DFT results

Calculations on the (110) surface of GaAl2P3 (space group Cmc21) (7.6 Å film) with HSE06 yield a mean NN distance of 2.312 Å, a slab thickness between the outermost nuclei of 7.091 Å and a shortest interatomic distance d_min of 2.263 Å. With PBEsol, we obtain for the neutral point defect Vac_Ni (site 1 of 4) in InNi8Sc3 (space group P3m1, #156) (36-atom supercell) an electronic DOS in a window of about ±0.4 eV centered on the Fermi energy of 0.817 states/eV per atom. With r2SCAN, we obtain for the point defect Sn_Ga (site 2 of 2) in Ga2MnO4 (space group I-4, #82) (substitution level 1/10) (remark: doubtful: the moment doesn't fit the electron count, so bands are partly filled on this k-mesh) a total magnetic moment per cell of 25.04 μ_B and a largest single-site spin moment (m_max) of 4.239 μ_B. With HSE06, we obtain for ZrGa2Al (space group I-4m2) (remark: doubtful: it includes the strain energy of another functional's geometry) a formation energy of -0.6 eV per atom. Calculations on the (010) face of Pd3Rb2S4 (space group Fddd, #70) (thickness t = 5.4 Å) with HSE03 (remark: doubtful: it includes the strain energy of another functional's geometry) yield an E_surf of 0.7 J/m^2. With SCAN+rVV10, we obtain for BiMg2Rb2As (space group Imma, #74) (remark: doubtful) an orientationally averaged effective hole mass (harmonic average) of 0.558 m₀. With PBEsol, we obtain for the (001) surface of rock-salt CrN (space group Fm-3m) (6.1 Å film) (remark: not the ground state) an electronic DOS in a window of about ±0.2 eV centered on the Fermi energy of 0.789 states/eV per atom, a spin polarization P close to the Fermi level of 38.95 % and a largest single-site spin moment (m_max) of 1.939 μ_B. Calculations on the (101) face of tetragonal HfO2 (thickness t = 11.7 Å) with HSE06 yield a mean NN distance of 2.067 Å, a slab thickness between the outermost nuclei of 10.41 Å and a shortest interatomic distance d_min of 2.039 Å.